DFT results

Formula & Space group & System & Theory & Remark & Average electron effective mass [m_e] \\
\hline
ScBi3Se6 & R3m & - & mBEEF & - & 0.22 \\
Sb$_{2}$SeS$_{3}$ & Cm & - & r2SCAN+rVV10 & - & 0.28 \\
Cd$_{2}$ZnSeTe$_{2}$ & I$\bar{4}$m2 & - & r2SCAN meta-GGA & - & 0.10 \\
LaYCN$_{2}$O$_{2}$ & P3m1 & - & r2SCAN meta-GGA & doubtful & 1.52 \\
Hf$_{2}$N$_{2}$Se & Immm & - & r2SCAN meta-GGA & doubtful & 0.45 \\
KNaSnPbBr6 & R3 & - & LAK & doubtful & 0.65 \\
tetragonal Al2 Ga1 In1 N4 & P-42m & - & AM05 & - & 0.20 \\
MgAcSiBr & R$\bar{3}$m & - & HSE06+D3(BJ) & - & 0.47 \\
Sc2InAl2N5 & I4mm & - & r2SCAN meta-GGA & - & 0.33 \\
Cs$_{4}$Rb$_{2}$OTe$_{2}$ & C2/m & - & r2SCAN+D3(BJ)-ATM & - & 0.35 \\
K$_{2}$WO$_{2}$F$_{4}$ & C2/m & - & optB88-vdW & doubtful & 7.09 \\
RaSnO3 & Pm-3m & - & r2SCAN meta-GGA & - & 0.16 \\
CsAuHgTe$_{2}$ & Cmme & - & r2SCAN meta-GGA & - & 0.48 \\
Mg$_{2}$Sb$_{3}$As & C2 & - & HSE12s & - & 0.22 \\
Al3P2As & C2/m & - & DFT (PBEsol) & doubtful & 0.19 \\
NaAgF$_{2}$ & P6$_{3}$/mmc & - & HSE06 hybrid DFT & - & 0.59 \\
KHf$_{2}$N$_{3}$ & P$\bar{3}$m1 & - & DFT (PBEsol) & - & 0.53 \\
LiHfRhPb & F$\bar{4}$3m & - & DFT-LDA & - & 2.62 \\
Cd4SnGeO8 & C2/m & - & r2SCAN+D3(BJ) & - & 0.20 \\
half-Heusler YNiBi & F$\bar{4}$3m & under 8 GPa & DFT (PBEsol) & doubtful: the gap is so narrow that the bands may be inverted & 0.67 \\
PbAl$_{2}$S$_{4}$ & I422 & - & HISS & - & 0.29 \\
SnPb3S2Se2 & Cm & - & AK13 & doubtful & 0.28 \\
Al3NPAs & P3m1 & - & HSE06 hybrid DFT & doubtful: the gap is so narrow that the bands may be inverted & 0.16 \\
NaInS2 & R3m & - & DFT (PBEsol) & doubtful & 0.53 \\
ScLu$_{2}$AlO$_{6}$ & C2/m & - & HSE06 hybrid DFT & - & 0.53 \\
CsKS & P4$_{2}$/mmc & - & r2SCAN meta-GGA & - & 0.38 \\
ScAl$_{4}$As$_{5}$ & I$\bar{4}$ & - & AM05 & - & 0.61 \\
Li$_{2}$Tl$_{2}$STe$_{3}$ & C2 & - & EV93 & - & 0.24 \\
Sn$_{3}$Si$_{5}$ & P$\bar{4}$3m & - & DFT (PBEsol) & - & 0.17 \\
SrHgF$_{4}$ & P4/mmm & - & BLYP & - & 0.51 \\
Zn$_{2}$GeSiSb$_{3}$P & P1 & - & r2SCAN meta-GGA & - & 0.16 \\
MgCdGe$_{2}$P$_{4}$ & I$\bar{4}$ & - & r2SCAN meta-GGA & doubtful & 0.39 \\